Calculated properties

TaNbC2 [P3m1, No. 156], scandium substituting for tantalum (ScTa), 1 in 9 | revPBE | average DOS within approximately ±0.4 eV of the Fermi level: 0.710 states/eV per atom
CoSO [P3m1, No. 156], neutral sulfur vacancy (VS), 27-atom cell | DFT (PBEsol) (remark: doubtful) | average DOS within approximately ±0.4 eV of the Fermi level: 0.900 states/eV per atom | DOS spin polarization near EF: -14.05 %
Ni3Al4 [P-1, No. 2], neutral nickel vacancy (VNi) (8-fold site), 35-atom cell | PW91 | average DOS within approximately ±0.4 eV of the Fermi level: 0.489 states/eV per atom
Fe6Co3PdNi2 [Cmmm, No. 65], neutral cobalt vacancy (VCo) (next to 8 Fe, 3 Ni and 1 Pd), 24-atom cell | r2SCAN meta-GGA | average DOS within approximately ±0.4 eV of the Fermi level: 0.756 states/eV per atom | DOS spin polarization near EF: -64.97 % | M_tot per cell: 46.2 μ_B | largest single-site spin moment (m_max): 2.993 μ_B